| formula | case | theory | remark | harmonic wavenumber (intensity-weighted mean) [cm-1] |
|---|---|---|---|---|
| hydroxylated (101) face of α-cristobalite SiO2 with 4.9 OH nm⁻² present as single silanols | band of the antisymmetric C-H stretch of CH3 bonded to N (the lower in wavenumber of 2 such; 2 modes per cell) at the reacting site before the step O-Hf(C5H5)(NMe2)(OH)* + H2O → O-Hf(C5H5)(OH)2* + HNMe2 (earlier: HfCp(NMe2)3 binds at O-H and loses NMe2 as HNMe2, then H2O replaces the grafted group's NMe2 with OH, releasing HNMe2), slab model with a cell area of 1.6 nm² | rev-vdW-DF2 | such values missed their lab check in r2SCAN+rVV10 | 2906 |